[PET-OMAD-S (machine-learned potential)] WTi₂SiC₄ [Pm], neutral carbon monovacancy (next to 2 Si and 2 W), 32-atom supercell, referenced to the pure elements: defect formation enthalpy ΔHf = 1.5 eV
[r²SCAN] Cu6TaVTe8 [P-4m2], neutral Ta-on-Te antisite (next to 3 Cu and 1 Ta), 32-atom cell: total spin magnetic moment of the cell = 1.002 μ_B, largest single-site spin moment (m_max) = 0.594 μ_B
[r²SCAN] Hf₃Ga₃Al₄Tl₂ [F222]: computed band gap Eg = 0.0 eV
[HSE] K₂PbSeTe [P2₁/m], (010) surface, d_slab = 13.5 Å: electron affinity (EA) = 2.5 eV
[RPA@PBEsol] FeNi₂B₂ [C2/m] (remark: doubtful: it includes the strain energy of another functional's geometry): energy relative to the composition-weighted average of Fe₃B₂ and Ni₃B₂ in their Immm forms = 91.53 meV atom⁻¹
[r²SCAN] GdFeO3-type bismuth manganite, (001) surface, d_slab = 10.8 Å: specific surface energy = 0.8 J/m2
[DFT-LDA] BaZn₂AlGe [I4mm], (100) surface, d_slab = 8.9 Å: computed band gap Eg = 0.0 eV
[MACE-MPA-0 (machine-learned potential)] BaPbSrCaTe₄ [P2/m]: cell volume per atom = 38 Å³ per atom
[r²SCAN] CsTlTcFCl₅ [Imm2]: computed band gap Eg = 0.0 eV
[r²SCAN] NaReF6 [Fm-3m], (001) surface, 12.6 Å film: magnetic moment = 0.2 μB/atom
[r2SCAN+D3(BJ)-ATM] LaIr₂Zn₂B [P4/mmm], neutral lanthanum monovacancy, 24-atom host supercell: density of states N(E) averaged over approximately EF ± 0.4 eV = 0.338 states/eV per atom
[BEEF-vdW] Mg₄Pd₂GaAl [P-6m2], (11-20) surface, d_slab = 10.9 Å (remark: doubtful: it includes the strain energy of another functional's geometry): specific surface energy = 1.1 J/m2
[GGA-PBEsol] La₂CuAl₆Si₄ [R-3m], (10-11) surface, d_slab = 10.8 Å: work function φ = 3.6 eV
[r²SCAN] ScZn2Ge [P4/mmm], In substituting for Ge, 1 in 8: ΔE_sub = 0.4 eV
[r²SCAN] ScInAlN₃ [C2/c]: unit-cell parameter a = 5.454 Å, unit cell dimension b = 9.355 Å, lattice parameter c = 5.397 Å, theoretical density = 5.842 g/cc, mean nearest-neighbor separation = 2.124 Å, conventional-cell β = 109.2 degrees
[GGA-PBEsol] TiFeNiAl [F-43m], neutral iron on the titanium site, 32-atom supercell, referenced to the pure elements: defect formation enthalpy ΔHf = 1.3 eV
[GGA-PBEsol] AgCuHgSiS₄ [I-4]: C13 = 66.02 GPa, C33 = 91.01 GPa, C44 = 30.08 GPa, isotropic Poisson ratio (VRH) = 0.362, aggregate compressional wave velocity VP = 4.443 km s⁻¹, transverse sound velocity vt of the polycrystalline aggregate = 2.064 km s⁻¹
[HSE] Ga5Al7 [C2/m], (100) surface, 19.7 Å film: work function φ = 4.2 eV
[HSE] La₃Pd [Cmcm]: computed band gap Eg = 0.0 eV
[r²SCAN] CsMnVCl6 [P312], (11-20) surface, 6.3 Å film: largest single-site spin moment (m_max) = 4.393 μ_B
[r2SCAN+D3(BJ)-ATM] Sc₆BSe₅ [C2/m], neutral selenium self-interstitial, 36-atom supercell, referenced to the pure elements: defect formation enthalpy ΔHf = 2.2 eV
[PET-OMat-S+D3(BJ) (machine-learned potential)] BiSb₃S₂Te₄ [Pm] (remark: without LO-TO splitting): ω_max(Γ) = 229 cm⁻¹
[HISS] Al2SbBi, (110) film, about 9 Å thick: ionization energy = 5.2 eV
[mBEEF] Mg₃La₄ [Cmmm], cadmium substituting for magnesium, 1-in-12 replacement (remark: doubtful: it includes the strain energy of another functional's geometry): ΔE_sub = -0.7 eV